the aqueous oxidation of the Ge-Si bond of Ge(OH)3-SiH3 (a cluster model of SiGe) by H2O2 with HF, 3 further explicit waters, etchant at 1 mol/L, its parts already together, an alternative to the lowest path found, multistep oxidation by LC-ωPBE-D3(BJ)/SMD//B3LYP-D4 (remark: this method missed its lab check; rough, as a constrained structure stands in for a saddle; ωB97M-V's barriers for Ge and SiGe are far above those from measured etch rates) => ΔG‡ at 25 °C (maximum rise in G from the reactants or any prior minimum) 105.0 kJ/mol
Cu substituting for Co at the Σ9 (221)[1-10] symmetric tilt grain boundary in fluorite CoSi2, 2.36 solute atoms per nm² by LAK + Landauer transport (remark: the same calculation in r2SCAN missed its lab check on pure metals' clean boundaries; may not be converged) => solute contribution to the specific grain boundary resistance 0.060 fΩ m², specific resistance 2.12 fΩ m², mean reflection coefficient for electrons 63.1 %, areal Landauer conductance 0.2977 ×10¹⁵ S/m²
a-GaZnO (Ga:Zn = 1:2), O atom (bonded to 1 Ga and 3 Zn at 1.84 to 2.34 Å), pristine, quenched model 4 by LAK on r2SCAN geometries (remark: such values missed their lab check; a learned potential made the glass) => oxygen-17 quadrupolar coupling C_Q -2.51 MHz
Zn2SnO4 (P4122) with Zr on 25% of the Sn sites (3.1×10²¹ cm⁻³), periodic array of neutral dopants, at the undoped r2SCAN lattice, no spin-orbit coupling by TASK on r2SCAN geometries (remark: not checked against measurements) => avg. energy of the Zr d level in the CB (vs. VBM) 5.81 eV, lower edge of the Zr d level in the conduction band relative to the VBM 5.11 eV, high-energy edge of the zirconium d level in the conduction band, measured from the top of the valence band 6.40 eV, fractional occupation of the Zr d level in the conduction band 0.0 %, Zr weight (Zr d level in CB) 66 %
amorphous In-Zn oxide (In:Zn = 1:5), O atom (bonded to 4 Zn; 3.00 Å from the defect) at interstitial H (charge -1; as H on metal; nearest metals Zn at 1.7 Å, Zn at 1.7 Å, Zn at 2.9 Å, Zn at 3.1 Å and Zn at 3.2 Å) by DFT (r2SCAN) (remark: not checked against measurements; a learned potential made the glass; usually not the lowest form at this charge; without the cell's charged background, about 0.2 eV higher per unit of positive charge; with the core hole its sign may differ) => O 1s BE shift (initial state only) vs. mean O BE of the defect-free film 0.19 eV, ΔEB(O 1s, initial state) with respect to the same site in the defect-free cell -0.03 eV
Si_Ga near the Al2O3/GaN(0001) interface, Al2O3/GaN interface 1, gallium-polar (0001) orientation of the GaN, 0.9 Å into the GaN by TASK (remark: one site in one model; one charge is only metastable; the same calculation in HSE06 missed its lab check) => +1/-1 trap level above the GaN valence band edge 3.83 eV
wurtzite GaN, complex formed by silicon substituting for gallium and lithium substituting for gallium (Si_Ga–Li_Ga), in the q = -1 charge state by DFT (r2SCAN) (remark: such values missed their lab check, which had only other elements) => initial-state Ga 2p core-level binding energy shift relative to the pristine crystal, averaged over 2 atoms at 2.7 Å from the defect center (lower value of 2 inequivalent site types at that distance) -0.44 eV, mean Ga 2p BE shift vs. defect-free bulk in the initial-state approximation (2 atoms 2.7 Å from the defect centre, higher-valued of 2 groups at this distance) -0.37 eV, initial-state Ga 2p core-level binding energy shift relative to the pristine crystal, averaged over 2 atoms at 4.2 Å from the defect center (lower value of 2 inequivalent site types at that distance) -0.67 eV, Ga 2p BE shift vs. defect-free bulk in the initial-state approximation (single atom 4.2 Å from the defect centre, higher-valued of 2 environments at this distance) -0.03 eV, Ga 2p binding-energy shift from the defect-free crystal in the initial-state approximation (average of 2 atoms 4.5 Å from the defect center) -0.65 eV
SrTiO3–BaZrO3 perovskite superlattice with (111) orientation, alternating slabs of 1 and 1 cation planes, no applied stress, I-4, pseudocubic basis (a ≤ b ≤ c), constant-strain value for one domain at 0 K by r2SCAN+rVV10 with PBEsol's Born charges and ε∞ (remark: this method missed its lab check; a very soft mode makes the permittivity uncertain normal to the layers; its symmetry isn't settled; omits the quantum motion that keeps real SrTiO3 non-polar) => minimum eigenvalue of the total (electronic + ionic) dielectric tensor 82.0, intermediate principal static dielectric constant 156, largest principal static dielectric constant 156
H2O adsorbate on Rh(100) by detailed balance with unit sticking on RPBE//rev-vdW-DF2 (remark: the same calculation in rev-vdW-DF2 missed its lab check on binding energies) => log₁₀ of the desorption rate coefficient in s⁻¹ at 200 °C 14.0, log₁₀ of the desorption rate coefficient in s⁻¹ at 300 °C 14.0, log₁₀ of the desorption rate coefficient in s⁻¹ at 400 °C 14.0
Ru2Al3 in I4/mmm, free-standing 0.71 nm thick (001) film, 5 atomic layers, both faces Al-terminated and cut 1.26 Å above the next Ru layer by PBEsol on rescaled r2SCAN geometries (remark: not checked against measurements) => excess energy with respect to bulk at 0 K 0.356 eV atom⁻¹, energy relative to bulk, normalised to the nominal surface area (T = 0 K) 1.51 J m⁻²
F at an O vacancy near the interface of SiO2 with the polar faces of 4H-SiC, 5.0 Å deep in amorphous SiO2 measured from interface 1, SiO2 on the (0001) Si face of 4H-SiC by DFT (r2SCAN) (remark: one site in one model; the same calculation in HSE06 missed its lab check) => +1/0 trap level above the valence band edge of 4H-SiC 1.87 eV
Ti(0001) (clean surface), ordered monolayer of the amine C6H7N (R-NH2 → RNH2*, R = phenyl), surface density 4.49 molecules per nm², 2 in each cell by rev-vdW-DF2 (remark: not checked against measurements; r2SCAN+rVV10's magnetism here may be an artefact; not every molecule is bonded to the surface; a ring has leant over, and binds through its carbons; without spin, though the layer may be magnetic) => grafting energy per molecule from the vapour onto the ungrafted surface (favourable when negative) -2.12 eV, SAM formation energy per area vs the unfunctionalized surface and gas-phase precursor (favorable when negative) -9.5 eV/nm²
fluorinated wurtzite ZnO(10-10), with 11.9 F per nm², O atom (in C5HF6O2; bonded to C, and to Zn of the surface) of reacted hexafluoroacetylacetone (enol) (split into C5HF6O2 (on Zn) and H (on O)), coverage 0.75 per nm² by PBEsol ΔSCF on r2SCAN+rVV10 geometries (remark: not checked against measurements; the surface is metastable, as it has a lower form; other products may be lower) => shift in O 1s binding energy from O bonded to C in gaseous Hhfac -0.80 eV
bixbyite In2O3, complex formed by the oxygen vacancy and tin substituting for indium (V_O–Sn_In), In site, CN = 6 (O), d_avg = 2.19 Å, M = 1 μB (q = +2), 0 μB (q = +1) by HISS (remark: one charge is never the lowest (negative U); the pair isn't bound at some charges; such values missed their lab check) => reorganization energy in charge state +2, from the optimized geometry of charge state +1 1.04 eV, mean number of phonons emitted (Huang–Rhys factor) on relaxing in charge state +2 from the charge +1 geometry 39, effective mode energy in charge state +2, one-dimensional +2/+1 configuration coordinate 23 meV, effective mode energy in charge state +1, one-dimensional +2/+1 configuration coordinate 24 meV
the transition state of the gas-phase ligand exchange Si(CH3)3(N(CH3)2) + SiCl(CH3)3 → SiCl(CH3)2(N(CH3)2) + Si(CH3)4, singlet path, step 2 of 2 by ωB97X-D3(BJ) => silicon–carbon distance for the bond that the reaction forms 1.91 Å, Mayer bond order of the new Si–C bond made by the reaction 0.95
bare TiN(100), surface Ti atom (bonded to 5 N, and to Cl of the adsorbate; level with the adsorbate-free surface's top heavy atom; one of 2 alike) beside intact adsorbed SOCl2, coverage 0.86 per nm² by RPBE ΔSCF on r2SCAN+rVV10 geometries (remark: its lab check passed, but had no case like this; partly dissociated, with a bond stretched by over 18%; its calibration, in a metal, may not carry over; at best metastable, as a reacted form is lower) => binding energy of the Ti 2p3/2 photoemission line (zero at the Fermi level, calibrated using one measured line) 454.99 eV
amorphous InGaZnO4 quenched at 3 K/ps, O atom (neighbours Ga at 1.85 Å (which has 5 O), Zn at 2.15 Å (4 O), In at 2.23 Å (6 O), In at 2.25 Å (5 O); 2.44 Å from the defect) at an O vacancy (charge +2; the missing O was bonded to 2 In and 1 Ga; nearest metals Ga at 2.3 Å, In at 2.5 Å, Zn at 2.6 Å, In at 2.9 Å and Zn at 3.2 Å), broadening = 1 eV, energy calibrated to expt. ZnO peak by r2SCAN with half a core hole (remark: such values missed their lab check; a learned potential made the glass; includes a lasting rearrangement of the glass) => oxygen K-edge photoabsorption onset (defined by σ reaching 0.25 Mb) 531.87 eV, E_centroid (O K-edge XAS, 528–548 eV) 538.67 eV, O K-edge XANES peak energy (peak 1 of 4) 533.9 eV, O K-edge XAS peak position (peak 2 of 4) 537.8 eV, hν at O K-edge XAS peak 3 of 4 541.3 eV, energy of the 4th of 4 peaks in the oxygen K-edge X-ray absorption spectrum 543.4 eV
AlH3(N(CH3)3) adsorbed on Al/Ni-terminated NiAl(110) precovered with 2.4 dmap per nm², 1.64 nm² cell, dmap: 1-dimethylamino-2-propoxide by rev-vdW-DF2 (remark: the layer has a lower arrangement that the search missed) => adsorbate net charge from Bader charge analysis 0.37 e, adsorption-induced work function shift Δφ 0.14 eV, largest harmonic frequency of the adsorbed species 3073 cm-1
hydroxylated monoclinic HfO2(001), with 7.6 bridging OH per nm², N atom (bonded to 2 C and Hf, and to Hf of the surface) of intact adsorbed HfCp(NMe2)3, coverage 0.95 per nm² by HSE06 ΔSCF on r2SCAN+rVV10 geometries (remark: not checked against measurements; partly dissociated, with a bond stretched by over 18%; at best metastable, as a reacted form is lower) => core-level shift of N 1s, referenced to N bonded to 2 C and Hf in isolated HfCp(NMe2)3, mean of 3 such atoms -0.20 eV
6-layer stack of BN in Ab Ca Ab Bc Ca Ab stacking, site order: bottom to top, uppercase = anion by r2SCAN+rVV10 (remark: not checked against measurements) => mean on-site electrostatic potential of layer 5 with respect to that of layer 4 (layers labeled from the bottom) 122.3 mV, number of electrons transferred per unit area from layer 4 to layer 5 above it -3.21 ×10¹² cm⁻², mean on-site electrostatic potential of layer 6 with respect to that of layer 5 (layers labeled from the bottom) 93.9 mV, number of electrons transferred per unit area from layer 5 to layer 6 above it -2.95 ×10¹² cm⁻²
amorphous In-Ga-Zn oxide (In:Ga:Zn = 3:2:1), Ga atom (with a share of the trapped electrons; neighbours O at 1.88, 1.89 and 1.98 Å; nearest metal Ga at 2.60 Å; 1.68 Å from the defect) at an O vacancy (charge 0; the missing O was bonded to 1 In and 2 Ga; nearest metals Ga at 1.5 Å, Ga at 1.7 Å, In at 2.7 Å, Ga at 3.3 Å and Zn at 3.6 Å) by LAK ΔSCF on r2SCAN geometries (remark: not checked against measurements; a learned potential made the glass) => gallium 2p core-level binding energy minus its mean value in the film without defects -0.40 eV
cubic ordered ZnSe0.25S0.75 in #215, platinum substituting for zinc (Pt_Zn), alloy with ordered site occupancies, growth conditions best suited to forming the defect, μ_Pt − μ_Pt(elemental) = -0.2 eV, μ_Zn − μ_Zn(elemental) = -1.07 eV by r2SCAN with HSE06 band edges (remark: an unsure finite-size correction; not checked against measurements) => defect formation energy of the +3 charge state for EF at the valence band edge 1.99 eV
Al monomer on monolayer WS2 by transition-state theory on HSE06//r2SCAN+rVV10 with r2SCAN+rVV10's prefactor (remark: the same calculation in r2SCAN+rVV10 missed its lab check on barriers; the program warned about an electronic state; only a scale, as the barrier is under 3 kT) => hopping rate per path in the easiest direction at 250 °C 2.2e+11 s⁻¹, hopping rate per path in the easiest direction at 400 °C 4.1e+11 s⁻¹
a-In–Ga–Zn–O with cation ratio In:Ga:Zn = 2:1:1, O atom (neighbours In at 2.00 Å (which has 4 O), In at 2.08 Å (6 O), In at 2.14 Å (4 O); 3.24 Å from the defect) at an O vacancy holding one H (charge -1; as H on metal; the missing O was bonded to 3 In and 1 Zn; nearest metals Zn at 1.7 Å, In at 1.9 Å, In at 2.0 Å, In at 2.4 Å and Ga at 3.7 Å) by DFT (r2SCAN) (remark: not checked against measurements; a learned potential made the glass; it may ionize in a larger cell; metals trap two of the electrons, and in HSE06 such forms are almost never as stable as charge +1; without the cell's charged background, about 0.2 eV higher per unit of positive charge; with the core hole its sign may differ) => O 1s BE shift (initial state only) vs. mean O BE of the defect-free film -0.71 eV, ΔEB(O 1s, initial state) with respect to the same site in the defect-free cell -0.57 eV
amorphous SiO2 with 4.1 OH groups/nm², C atom (in C2H6NSb; bonded to 3 H and N; one of 2 alike) of the adsorbed product of the step O-H* + O-Sb(NMe2)2* → (O)2Sb(NMe2)* + HNMe2 (earlier: Sb(NMe2)3 binds at O-H and loses NMe2 as HNMe2), adsorption density 0.69 nm⁻² by HSE06 ΔSCF on r2SCAN+rVV10 geometries (remark: its lab check passed, but had no case like this; one small patch, and a learned potential made the glass; the surface is metastable, as it has a lower form; the product may have lower forms; less sure, as electrons probably drifted into a level that the hole pulls down) => EB(C 1s) (adsorbate-free surface E_vac = 0, calibrated to one experimental line) 291.12 eV
ZrSiO4 in I41/amd, N on O's site next to P on Si's site, in its lowest form at each charge by DD-r2SCAN (remark: the supercell may bias an open shell's anisotropy; not checked against measurements) => lowest principal value of the elastic dipole tensor for q = +1, EF = E_VBM (positive = expansive) -2.4 eV, P2 (principal elastic dipole components ordered P1 ≤ P2 ≤ P3, positive = expansive), q = +1, EF = E_VBM 0.0 eV, highest principal component of the elastic dipole tensor, P_max (charge state +1, Fermi level at the valence band maximum, positive for expansion of the host) 3.6 eV
NbOI2-type TiOCl2 monolayer, antipolar form, alternate rows of cells reversed, at the polar phase's lattice by DFT (PBEsol) (remark: not checked against measurements) => relative energy (polar phase set to zero) 0.8 meV per 8-atom cell
MgZn3Se4 in P-43m, P on Se's site, an ordered alloy by DD-RSH-CAM (remark: a charge may not be stable; an unsure finite-size correction; this method missed its lab check) => (+5/+3) thermodynamic transition level above the valence band edge 0.01 eV, (+5/+3) thermodynamic transition level below the conduction band edge 3.36 eV
intralayer Re interstitial in free-standing monolayer 2H-WSe2 by r2SCAN+rVV10 (remark: the same atoms are lower as another defect; not checked against measurements) => neutral defect formation energy (hcp rhenium reference) 6.00 eV
a-In–Ga–Zn–O with cation ratio In:Ga:Zn = 1:3:6, O atom (bonded to 2 Ga and 1 Zn at 1.82 to 2.10 Å), pristine, quenched model 5 by r2SCAN with semicore states (remark: such values missed their lab check; a learned potential made the glass) => oxygen-17 quadrupolar coupling C_Q 6.17 MHz
a-GaZnO (Ga:Zn = 1:1), Zn atom (bonded to 4 O; to 3 O without the defect; 2.55 Å from the defect) at interstitial H (charge -1; as a hydroxyl; nearest metals Zn at 2.4 Å, Zn at 2.4 Å, Zn at 2.5 Å, Zn at 2.6 Å and Ga at 2.7 Å) by DFT (r2SCAN) (remark: not checked against measurements; a learned potential made the glass; metals trap two of the electrons; includes a lasting rearrangement of the glass; without the cell's charged background, about 0.2 eV higher per unit of positive charge; with the core hole its sign may differ) => Zn 1s BE shift (initial state only) vs. mean Zn BE of the defect-free film -0.04 eV, ΔEB(Zn 1s, initial state) with respect to the same site in the defect-free cell -0.73 eV
Ta in Im-3m, In on Ta's site next to a vacancy of Ta, in the lowest form on its migration path by DFT (r2SCAN) (remark: a rival form or path lies close; the same calculation in PBEsol missed its lab check) => defect relaxation volume -5.3 Å^3